Formula, Case, Functional, Remark, Net s spin on the atom (in its PAW sphere) [electrons], Net p spin on the atom (in its PAW sphere) [electrons], Net d spin on the atom (in its PAW sphere) [electrons]
amorphous form of Ga₂O₃, "Ga atom (neighbours O at 1.82, 1.85, 1.86 and 1.87 Å; nearest metal Ga at 3.05 Å; 5.21 Å from the defect) at an O vacancy holding one H (charge 0; as H on metal; the missing O was bonded to 4 Ga; nearest metals Ga at 1.7 Å, Ga at 2.2 Å, Ga at 2.2 Å, Ga at 2.3 Å and Ga at 3.4 Å)", LAK on r2SCAN geometries, a learned potential made the glass; this form is never the stable one in HSE06, 0.004, 0.002, 0.001